Simulation summary

[PBEsol ΔSCF on r²SCAN+rVV10 geometries] AlN(0001) with 3/4 ML of F (1 ML = one per top-layer Al atom), surface Al atom (bonded to 3 N, and to Cl of the adsorbate; 1.7 Å below the adsorbate-free surface's top heavy atom) beside reacted SiMe3Cl (split into C3H9Si (on F) and Cl (on Al)), adsorbate coverage of 1.00 per nm² (remark: its lab check passed, but had no case like this; the slab has an unscreened polarization field; the slab's own field lowers the top's lines by roughly 0.55 eV against the substrate's; its calibration, in a metal, may not carry over; other products may be lower): Al 2p3/2 core ionization energy (relative to the vacuum level of the surface with no adsorbate, calibrated using one experimental peak) = 79.77 eV
[r²SCAN ΔSCF on r²SCAN+rVV10 geometries] clean Al(111), surface Al atom (bonded to 9 Al, and to C of the adsorbate; level with the adsorbate-free surface's top heavy atom) beside the adsorbed product of the step Ni(CO)4 → Ni(CO)3* + CO*, adsorbate coverage of 0.91 per nm² (remark: its lab check passed, but had no case like this; the product may have lower forms): binding energy of the Al 2p3/2 photoemission line (zero at the Fermi level, calibrated using one measured line) = 72.88 eV, aluminum 2p3/2 core-electron binding energy shift (ΔCEBE) from the same level in the substrate = 0.23 eV, Al 2p3/2 BE shift from the substrate line (initial-state part only) = 0.12 eV, Al 2p3/2 core-level shift from the substrate line (final-state part only) = 0.11 eV